Computed values

We ran r2SCAN on Zr4Si3GeTe2Se2 (space group Fmm2, no. 42) and found that its mean Ge–neighbor distance (8 nearest neighbors) is 2.705 Å.